Crystal  Symmetry  System  Functional  Site-averaged isomer shift δ_IS (rel. to InSb) [mm/s]
Ca3Pd7Sb4  C2/m  121Sb Mössbauer parameters  r2SCAN meta-GGA  1.46
Na2Sb5O3(SCN)2F9  P-1  121Sb Mössbauer parameters  r2SCAN+rVV10  -5.65
KCa2Cd2Sb3  Pnma  121Sb Mössbauer spectrum  r2SCAN+rVV10  1.01
MnPdSb6  C2/m  121Sb Mössbauer parameters  r2SCAN+rVV10  -1.34
Sb4Se3S3  P21/m  121Sb Mössbauer parameters  r2SCAN+rVV10  -6.03
Ba5Cd2Sb5F  Cmcm  121Sb Mössbauer parameters  r2SCAN+rVV10  0.65
La3SbO7  P-1  121Sb Mössbauer parameters  r2SCAN meta-GGA  7.71
Ba5Sb9  Fdd2  121Sb Mössbauer parameters  r2SCAN+rVV10  -0.57
Ba2Sb3  P21/c  121Sb Mössbauer parameters  r2SCAN+rVV10  -0.57
Sr2Cu4GeSb3  P-4m2  121Sb Mössbauer parameters  r2SCAN meta-GGA  1.24
K3Al2Sb3  Cmcm  121Sb Mössbauer parameters  r2SCAN+rVV10  0.61
Ba9Sb3N2  P-3m1  121Sb Mössbauer parameters  r2SCAN+rVV10  1.21